First-principles data

1. orthorhombic AsGa₂In₂N₃ (Fmm2): DFT (PBEsol) E_form -0.11 eV/atom
2. monoclinic Ag₅Li₂ (C2/m), (100) surface, thickness t = 9.7 Å: DFT (PBEsol) work function φ 3.66 eV
3. trigonal AlAs₃GaIn (P3m1), (112̄0) surface, thickness t = 6.2 Å: PET-OMat-S (machine-learned potential) surface formation energy 0.55 J/m2
4. triclinic ordered HfSnTe₀.₅S₁.₅Se₂ (P1): DFT (r2SCAN) alloy formation enthalpy from the C2 parent compounds HfSnS₂Se₂ and HfSnTe₂Se₂ 4.407 meV per atom
5. monoclinic Fe₂GeS₂Se (Pc): MACE-MPA-0 (machine-learned potential) volume per atom 14.6 Å³/atom
6. cubic ordered Zn₀.₅Cd₀.₅In₂O₄ (F4̄3m): DFT (PBE) (remark: doubtful) hole eff. mass (directional harmonic avg.) 3.735 m_0
7. rhombohedral AlCTa₂ (R3̄m), (112̄0) surface, thickness t = 7.7 Å: PET-OMat-S (machine-learned potential) surface formation energy 2.45 J/m2
8. AgPt3Au2 (C2): DFT (r2SCAN) calculated band-gap energy 0.00 eV
9. InGaSe2 (P-6m2), Pb substituting for In, 1 in 8: PBE+D3(BJ) (remark: doubtful: the moment doesn't fit the electron count, so bands are partly filled on this k-mesh) calculated occupied-unoccupied gap 0.000 eV
10. tetragonal ordered Sc₀.₅In₀.₅N (I4₁/amd), (001) surface, thickness t = 9.1 Å: PET-OMAD-S (machine-learned potential) surface formation energy 1.11 J/m2
11. Cd2ZnCl6 (C2/m), sheet, 1 layer: PBE+D3(BJ) E_form -1.13 eV/atom
12. orthorhombic CuSn₄ (Ccce), (110) surface, thickness t = 8.5 Å: DFT (PBEsol) work function φ 4.02 eV
13. orthorhombic TiW₅ (Cmmm), (010) surface, thickness t = 6.7 Å: DFT (PBE) DOS near E_F (about ±0.2 eV) 0.922 states/eV per atom
14. tetragonal C₂TaV (P4/mmm): DFT (LDA) DOS near E_F (about ±0.2 eV) 0.511 states/eV per atom, mean Fermi speed 5.119 10⁵ m/s
15. tetragonal ordered ZnS₀.₄Se₀.₄Te₀.₂ (I4̄m2): Stillinger-Weber (force field) volume per atom 22.9 Å³/atom
16. hexagonal InN, (112̄0) surface, thickness t = 7.1 Å: DFT (PBE) EA 4.83 eV; vs experiment: InN (P63mc): electron affinity 5.8 eV